Relaxed structures from a DFT study of Mg on In's site at the In core of the 30° Shockley partial in InP (F-43m)

They can include metastable forms and reference structures, such as a clean host or a free molecule. Learned potentials proposed many of the starting structures, and made any amorphous part.

The defect in the dipole's cell (In287MgP288, charge -1), relaxed in r2SCAN:
576
Lattice="22.3452 -20.4671 0.9988 21.172 20.4671 -0.9253 0 0 16.707" pbc="T T T"
P 13.006 9.797 -0.41
In 27.551 7.216 -0.255
P 27.513 9.774 -0.255
In 15.434 10.649 -0.276
In 29.907 10.641 -0.338
P 15.46 13.201 -0.25
P 17.895 6.389 -0.229
P 25.143 6.372 -0.196
In 20.314 7.231 -0.193
P 20.283 9.785 -0.206
In 22.696 10.631 -0.201
P 22.697 13.187 -0.16
In 25.102 14.036 -0.195
In 17.879 14.054 -0.17
In 25.221 3.816 -0.136
P 17.956 16.608 -0.074
P 25.131 16.592 -0.111
In 20.373 17.468 -0.053
In 15.859 0.445 0.033
In 22.942 0.413 0.021
P 13.522 -0.478 0.14
In 27.999 -2.984 0.228
P 32.98 -3.731 0.328
In 13.548 -3.033 0.295
In 11.176 -6.568 0.487
In 32.937 -6.282 0.465
P 11.226 -4.051 0.497
P 8.736 -7.282 0.623
In 6.345 -3.004 0.742
Mg 35.391 -2.922 0.848
P 6.395 -0.44 0.876
In 4.059 0.47 0.998
P 42.96 -0.44 1.106
In 40.555 0.411 1.174
P 4.409 3.005 1.249
P 35.639 -0.429 1.335
In 6.859 3.838 1.307
P 6.924 6.394 1.421
In 35.931 3.882 1.526
P 9.977 -0.636 1.634
P 35.969 6.439 1.564
In 9.362 7.217 1.615
P 11.893 2.925 1.717
P 33.52 3.141 1.698
In 31.147 7.284 1.706
P 31.129 9.833 1.734
In 11.798 10.701 1.656
In 14.303 3.832 1.842
P 14.245 6.388 1.761
P 28.763 6.384 1.828
In 16.67 7.235 1.849
P 16.653 9.789 1.821
In 26.311 10.626 1.841
In 28.832 3.82 1.887
P 21.525 6.377 1.902
In 23.937 7.223 1.893
P 23.903 9.78 1.884
In 19.072 10.64 1.881
P 19.089 13.195 1.92
P 26.305 13.183 1.878
In 21.501 14.048 1.938
P 31.285 -0.449 1.978
P 19.184 2.976 1.951
P 26.429 2.968 1.955
In 21.598 3.822 1.966
P 21.565 16.605 2.031
In 23.973 17.469 2.003
P 24.177 -0.441 2.106
In 12.245 0.414 2.143
In 19.348 0.427 2.131
In 26.582 0.411 2.068
P 16.946 -0.425 2.183
P 19.528 -17.489 2.306
In 21.93 -16.623 2.255
P 22.006 -14.062 2.339
In 24.42 -13.21 2.343
In 21.995 -6.392 2.338
P 21.927 -3.837 2.26
In 17.102 -2.979 2.298
In 24.343 -2.993 2.266
In 31.669 -2.962 2.344
In 33.547 0.663 2.306
In 17.198 -13.193 2.403
P 24.445 -10.651 2.372
P 17.201 -10.636 2.43
In 19.609 -9.793 2.378
In 26.866 -9.803 2.414
P 19.583 -7.236 2.358
P 26.857 -7.246 2.381
In 14.751 -6.404 2.45
In 29.282 -6.389 2.449
P 14.707 -3.846 2.409
P 29.232 -3.833 2.35
In 9.962 -3.101 2.479
P 31.732 -10.678 2.556
In 12.374 -9.82 2.57
P 12.356 -7.268 2.612
P 34.17 -7.199 2.579
In 7.531 -6.435 2.72
In 36.607 -6.345 2.828
P 7.56 -3.883 2.779
In 7.825 0.433 2.806
P 36.658 -3.809 2.883
In 39.078 -3.021 3.032
P 2.975 -0.437 3.106
In 0.582 0.434 3.166
P 39.373 -0.463 3.251
In 36.981 0.388 3.348
P 8.136 2.933 3.378
P 37.105 2.975 3.586
In 10.593 3.732 3.744
P 10.586 6.315 3.726
In 34.774 7.268 3.669
In 32.381 3.986 3.814
P 32.343 6.518 3.801
In 13.002 7.226 3.83
P 13.006 9.795 3.764
In 29.925 10.657 3.834
P 17.888 6.376 3.949
In 27.558 7.234 3.917
P 27.524 9.792 3.92
In 15.432 10.646 3.9
P 15.456 13.201 3.924
P 15.526 2.973 3.968
P 30.036 2.966 3.965
In 17.954 3.82 4.024
In 25.221 3.821 4.035
P 25.152 6.378 3.978
In 20.308 7.225 3.985
P 20.286 9.782 3.969
In 22.699 10.635 3.975
P 22.715 13.194 4.014
In 17.876 14.048 4.013
In 25.122 14.052 3.981
In 30.137 0.382 4.099
P 22.816 2.97 4.061
P 17.954 16.603 4.119
P 25.191 16.615 4.063
In 20.365 17.464 4.133
P 20.582 -0.437 4.205
P 27.738 -0.45 4.194
In 15.66 0.429 4.234
In 22.979 0.418 4.185
P 23.131 -17.474 4.341
In 25.549 -16.61 4.344
In 20.72 -2.989 4.344
In 18.32 -16.625 4.403
P 25.63 -14.053 4.436
In 20.797 -13.207 4.433
P 23.208 -7.241 4.434
In 18.377 -6.394 4.45
P 18.317 -3.839 4.379
P 25.564 -3.844 4.374
In 27.988 -2.994 4.411
P 13.221 -0.433 4.369
P 18.392 -14.06 4.478
In 28.054 -13.203 4.5
P 20.814 -10.646 4.464
P 28.094 -10.642 4.514
In 16.001 -9.799 4.529
In 23.228 -9.798 4.457
P 15.974 -7.246 4.521
In 25.63 -6.399 4.458
P 33.001 -3.717 4.522
In 13.475 -2.984 4.476
P 13.601 -10.654 4.626
In 30.523 -9.785 4.623
P 30.539 -7.215 4.559
In 32.964 -6.295 4.639
In 11.113 -6.359 4.674
P 11.057 -3.766 4.69
P 8.732 -7.255 4.799
In 6.433 -2.997 4.91
In 35.496 -2.976 4.987
P 6.74 -0.437 5
In 4.292 0.43 5.14
In 33.601 0.652 5.108
P 42.886 -0.442 5.299
In 40.49 0.425 5.375
P 4.447 2.985 5.415
P 35.846 -0.47 5.486
In 6.883 3.822 5.464
P 6.935 6.383 5.583
In 35.954 3.898 5.686
P 35.976 6.45 5.748
In 9.366 7.215 5.783
In 11.799 10.688 5.832
P 11.841 2.89 5.924
P 33.568 3.103 5.868
P 14.23 6.364 5.941
In 31.139 7.297 5.906
P 31.126 9.843 5.916
In 14.274 3.801 6.03
In 28.818 3.827 6.03
P 28.757 6.39 6.001
In 16.659 7.22 6.025
P 16.65 9.778 5.995
In 26.31 10.62 6.017
P 19.191 2.975 6.124
P 26.418 2.969 6.13
In 21.604 3.822 6.141
P 21.527 6.376 6.077
In 23.939 7.22 6.066
P 23.902 9.777 6.059
In 19.071 10.63 6.056
P 19.096 13.186 6.093
P 26.299 13.175 6.06
In 21.507 14.046 6.109
P 31.477 -0.378 6.179
P 21.579 16.604 6.199
In 23.984 17.478 6.163
P 16.968 -0.435 6.279
P 24.15 -0.445 6.298
In 19.363 0.426 6.265
In 26.544 0.414 6.267
In 21.921 -16.617 6.435
P 21.924 -3.838 6.447
In 24.339 -2.995 6.448
P 19.515 -17.48 6.483
P 22.002 -14.057 6.516
In 24.415 -13.198 6.521
P 24.448 -10.64 6.548
P 19.581 -7.235 6.543
In 21.994 -6.393 6.519
P 14.708 -3.856 6.535
P 29.265 -3.811 6.521
In 17.1 -2.987 6.454
In 31.696 -2.905 6.549
In 17.207 -13.19 6.579
P 17.203 -10.633 6.615
In 19.611 -9.792 6.559
In 26.871 -9.793 6.594
P 26.869 -7.233 6.557
In 14.757 -6.412 6.607
In 29.297 -6.372 6.627
In 12.102 0.406 6.565
P 31.732 -10.679 6.73
In 12.374 -9.825 6.706
P 12.358 -7.275 6.701
P 34.164 -7.209 6.766
In 7.526 -6.451 6.908
In 9.926 -3.1 6.919
In 36.601 -6.391 7.011
P 7.528 -3.903 7
P 36.647 -3.837 7.128
In 39.085 -2.995 7.21
P 3.009 -0.426 7.194
In 7.681 0.45 7.233
In 0.609 0.436 7.284
P 39.311 -0.44 7.469
In 36.912 0.448 7.606
P 8.091 2.969 7.581
P 9.932 -0.626 7.744
P 37.099 3.007 7.769
In 34.76 7.281 7.847
In 10.561 3.751 7.94
P 10.576 6.328 7.905
P 13.007 9.795 7.943
In 32.369 3.899 7.957
P 32.351 6.457 7.966
In 12.998 7.226 8.007
In 29.907 10.642 8.017
P 15.555 2.978 8.14
P 30 2.998 8.129
P 17.896 6.387 8.124
In 27.55 7.216 8.099
P 20.285 9.782 8.147
P 27.512 9.774 8.099
In 15.437 10.638 8.076
P 15.467 13.195 8.102
In 30.185 0.447 8.208
P 22.811 2.967 8.242
In 17.97 3.837 8.195
In 25.22 3.817 8.217
P 25.142 6.373 8.158
In 20.315 7.228 8.161
In 22.698 10.629 8.152
P 22.7 13.185 8.194
In 17.89 14.046 8.183
In 25.104 14.036 8.158
P 25.134 16.591 8.244
P 27.786 -0.434 8.34
P 17.966 16.602 8.282
In 20.386 17.469 8.303
P 20.534 -0.432 8.39
In 15.859 0.445 8.386
In 22.941 0.414 8.373
P 23.14 -17.474 8.507
In 25.56 -16.613 8.503
P 25.578 -3.836 8.547
In 20.7 -2.984 8.52
P 13.522 -0.478 8.493
In 18.328 -16.623 8.589
P 25.633 -14.055 8.601
In 20.799 -13.207 8.613
P 20.819 -10.647 8.642
In 23.232 -9.797 8.636
P 23.216 -7.239 8.61
In 18.362 -6.39 8.628
In 25.637 -6.393 8.633
P 18.292 -3.832 8.558
In 13.548 -3.034 8.648
In 28.004 -2.98 8.58
P 18.393 -14.059 8.658
In 28.061 -13.217 8.667
P 28.094 -10.653 8.689
In 15.984 -9.796 8.708
P 15.954 -7.237 8.702
P 30.532 -7.223 8.739
P 32.976 -3.736 8.714
P 13.573 -10.627 8.805
In 30.521 -9.794 8.8
In 11.175 -6.568 8.841
In 32.956 -6.313 8.829
P 11.226 -4.051 8.85
P 8.736 -7.282 8.977
In 6.347 -3.004 9.096
In 35.42 -2.927 9.204
P 6.395 -0.44 9.23
In 4.06 0.471 9.353
P 42.963 -0.439 9.46
In 40.563 0.42 9.53
P 35.624 -0.395 9.645
P 4.409 3.006 9.603
In 6.859 3.837 9.661
P 6.923 6.393 9.774
In 35.927 3.879 9.88
P 35.967 6.435 9.917
P 9.977 -0.636 9.988
P 33.521 3.124 10.049
In 9.361 7.214 9.969
In 11.798 10.682 10.014
P 11.893 2.924 10.07
P 14.245 6.386 10.114
In 31.146 7.283 10.061
P 31.129 9.832 10.088
In 14.303 3.831 10.195
In 28.829 3.821 10.242
P 28.761 6.384 10.182
In 16.671 7.23 10.202
In 23.937 7.222 10.247
P 16.656 9.784 10.174
P 23.903 9.779 10.238
In 19.074 10.636 10.234
In 26.311 10.626 10.195
P 26.305 13.183 10.232
P 31.264 -0.456 10.332
P 19.183 2.976 10.305
P 26.427 2.968 10.309
In 21.598 3.822 10.32
P 21.524 6.377 10.257
P 19.093 13.192 10.275
In 21.505 14.046 10.291
In 26.577 0.413 10.421
P 21.568 16.604 10.388
In 23.976 17.469 10.358
P 16.945 -0.426 10.537
P 24.174 -0.442 10.459
In 12.245 0.414 10.497
In 19.347 0.427 10.485
In 21.934 -16.621 10.61
P 21.925 -3.838 10.612
In 24.339 -2.993 10.616
P 19.53 -17.484 10.66
P 22.005 -14.062 10.693
In 24.42 -13.21 10.696
P 24.445 -10.651 10.725
In 19.608 -9.796 10.731
P 19.582 -7.238 10.711
P 26.857 -7.246 10.734
In 21.994 -6.393 10.69
P 29.233 -3.836 10.703
In 17.101 -2.979 10.652
In 31.662 -2.955 10.75
In 33.511 0.655 10.697
In 17.198 -13.197 10.756
P 17.2 -10.64 10.783
In 26.867 -9.804 10.768
In 14.751 -6.405 10.803
In 29.282 -6.392 10.81
P 14.707 -3.847 10.763
In 9.963 -3.101 10.833
P 31.729 -10.68 10.912
In 12.373 -9.82 10.925
P 34.165 -7.214 10.948
P 12.355 -7.268 10.966
In 7.531 -6.435 11.074
P 7.561 -3.883 11.134
In 36.602 -6.393 11.181
In 7.826 0.432 11.16
P 36.654 -3.837 11.275
In 39.101 -3.014 11.38
P 2.974 -0.438 11.46
In 0.581 0.434 11.524
P 39.37 -0.462 11.601
In 36.975 0.363 11.725
P 8.136 2.932 11.732
P 37.097 2.955 11.934
In 34.773 7.264 12.024
In 10.593 3.731 12.098
P 10.585 6.312 12.079
P 13.006 9.789 12.123
In 32.381 3.977 12.166
P 32.343 6.51 12.153
In 13.002 7.221 12.185
In 29.924 10.657 12.188
P 15.526 2.973 12.322
P 30.034 2.962 12.317
P 17.888 6.376 12.304
P 25.151 6.378 12.332
In 20.308 7.225 12.34
In 27.557 7.234 12.272
P 20.286 9.782 12.324
P 27.523 9.791 12.274
In 15.433 10.639 12.252
In 22.699 10.634 12.329
P 15.457 13.193 12.277
In 25.122 14.052 12.335
P 22.815 2.97 12.416
In 17.954 3.82 12.379
In 25.22 3.82 12.39
P 22.714 13.194 12.369
In 17.876 14.047 12.364
P 25.191 16.614 12.418
P 27.729 -0.453 12.546
In 22.978 0.418 12.54
In 30.125 0.379 12.462
P 17.944 16.602 12.475
In 20.358 17.463 12.485
P 20.581 -0.438 12.559
In 15.661 0.428 12.588
P 23.131 -17.474 12.696
In 25.549 -16.611 12.698
P 18.316 -3.84 12.733
P 25.554 -3.848 12.723
In 20.719 -2.99 12.697
P 13.221 -0.433 12.723
In 18.315 -16.635 12.759
P 18.387 -14.068 12.832
P 25.629 -14.054 12.789
In 20.793 -13.212 12.787
P 20.81 -10.651 12.818
In 23.225 -9.802 12.81
P 23.205 -7.244 12.787
In 18.377 -6.395 12.803
In 25.626 -6.403 12.811
In 13.475 -2.985 12.83
In 27.976 -2.998 12.762
In 28.053 -13.206 12.854
P 28.092 -10.645 12.868
In 16 -9.802 12.883
P 15.974 -7.248 12.874
P 30.535 -7.22 12.917
P 32.991 -3.725 12.895
P 13.6 -10.657 12.979
In 30.521 -9.789 12.981
In 11.113 -6.359 13.028
In 32.96 -6.304 13.013
P 11.058 -3.766 13.044
P 8.731 -7.255 13.153
In 6.433 -2.997 13.264
In 35.476 -2.992 13.407
P 6.739 -0.437 13.353
In 4.292 0.428 13.494
In 33.597 0.633 13.497
P 42.877 -0.443 13.652
In 40.478 0.419 13.745
P 4.446 2.983 13.769
In 6.883 3.82 13.818
P 35.845 -0.479 13.86
P 6.934 6.381 13.937
In 35.952 3.885 14.042
P 35.975 6.44 14.1
In 9.365 7.213 14.137
P 33.563 3.094 14.222
In 11.796 10.69 14.189
P 11.841 2.89 14.278
P 14.23 6.364 14.297
In 31.139 7.296 14.257
P 31.126 9.841 14.268
In 14.274 3.801 14.385
In 28.818 3.826 14.385
P 21.527 6.376 14.432
P 28.756 6.388 14.354
In 16.658 7.223 14.379
In 23.939 7.22 14.42
P 16.648 9.78 14.351
P 23.902 9.777 14.414
In 19.068 10.633 14.409
In 26.309 10.62 14.371
P 19.091 13.189 14.448
P 26.298 13.175 14.415
P 31.463 -0.402 14.53
P 19.191 2.976 14.479
P 26.418 2.968 14.483
In 21.604 3.822 14.496
In 21.503 14.046 14.462
In 23.979 17.478 14.515
P 16.968 -0.435 14.634
In 19.364 0.426 14.62
In 26.544 0.412 14.625
P 21.573 16.604 14.551
P 24.149 -0.446 14.653
P 19.511 -17.485 14.838
In 21.917 -16.62 14.789
P 21.922 -3.84 14.8
In 17.101 -2.988 14.808
In 24.337 -2.997 14.801
P 21.998 -14.06 14.87
In 17.204 -13.194 14.934
In 24.411 -13.201 14.874
P 24.444 -10.644 14.901
In 19.609 -9.795 14.912
In 26.867 -9.797 14.948
P 19.579 -7.238 14.897
P 26.861 -7.239 14.91
In 21.992 -6.395 14.873
P 14.709 -3.856 14.889
P 29.239 -3.819 14.866
In 31.673 -2.937 14.938
In 12.102 0.406 14.918
P 17.201 -10.637 14.968
In 14.757 -6.412 14.96
In 29.288 -6.378 14.985
P 31.73 -10.683 15.085
In 12.374 -9.826 15.059
P 12.358 -7.276 15.054
P 34.165 -7.213 15.126
In 7.525 -6.45 15.262
In 9.926 -3.1 15.273
In 36.603 -6.371 15.358
P 7.528 -3.903 15.355
P 36.618 -3.848 15.515
P 3.005 -0.426 15.547
In 39.037 -3.012 15.563
In 0.604 0.433 15.638
In 7.681 0.45 15.587
P 39.292 -0.45 15.825
P 8.091 2.969 15.935
In 36.887 0.437 16.017
P 9.932 -0.626 16.098
P 37.099 3.005 16.123
In 34.762 7.279 16.2
In 10.561 3.752 16.294
In 32.369 3.902 16.312
P 10.576 6.328 16.259
P 32.352 6.459 16.317
In 12.997 7.229 16.362
P 15.555 2.978 16.494
P 30.002 2.996 16.482
In 17.969 3.839 16.549
In 30.193 0.443 16.568
P 22.812 2.967 16.596
P 20.535 -0.432 16.744
P 27.79 -0.436 16.694
P 23.137 -17.477 16.86
In 18.324 -16.623 16.945
In 25.557 -16.615 16.856
P 18.293 -3.832 16.912
P 25.574 -3.838 16.902
In 20.702 -2.985 16.875
P 18.392 -14.059 17.013
P 25.631 -14.058 16.954
In 20.797 -13.207 16.968
In 28.058 -13.221 17.021
P 28.089 -10.658 17.042
P 20.818 -10.647 16.995
In 23.231 -9.798 16.989
P 23.214 -7.241 16.964
In 18.362 -6.39 16.982
In 25.634 -6.394 16.988
In 15.984 -9.795 17.061
P 15.954 -7.237 17.055
P 30.525 -7.233 17.09
P 13.573 -10.628 17.157
In 30.516 -9.798 17.154
